First-principles data

## Au3SbSe4 [P-43m, cubic]
DFT-r2SCAN results
volume: 23.5 Å³/atom

## ordered Cs0.5K0.5CdAs0.25P0.75 [Cm, monoclinic], P = 0.5 GPa
DFT-HSE06 results
volume: 30.6 Å³/atom

## SSeTi [Pmn21, orthorhombic]
vdW-DF3-opt2 results
volume: 20.6 Å³/atom

## Cr2TaW [Fm-3m, cubic]
DFT-r2SCAN results
volume: 14.1 Å³/atom